{"compound": "CH₃CHI on Br-precovered Mo(110) (5.3 Br/nm²)", "system": "1.12 nm² cell", "method": "rev-vdW-DF2", "remark": "an adsorbed state may be short-lived", "max. C-H bond length (adsorbate) [Å]": 1.11, "intra-adsorbate C–C bond length [Å]": 1.49, "C–I bond length in the adsorbate [Å]": 2.08}
{"compound": "CH₃OH on Me-amd-precovered Rh(111) (2.5 Me-amd/nm²)", "system": "1.57 nm² cell, Me-amd: N,N'-dimethylacetamidinate", "method": "rev-vdW-DF2", "max. C-H bond length (adsorbate) [Å]": 1.11, "C–O bond length in the adsorbate [Å]": 1.43, "O–H bond length in the adsorbate [Å]": 0.99}
{"compound": "CH₃OH on CH₂CHCHCH₂-precovered Ru(0001) (2.0 CH₂CHCHCH₂/nm²)", "system": "1.02 nm² cell", "method": "rev-vdW-DF2", "max. C-H bond length (adsorbate) [Å]": 1.11, "C–O bond length in the adsorbate [Å]": 1.44, "O–H bond length in the adsorbate [Å]": 0.99}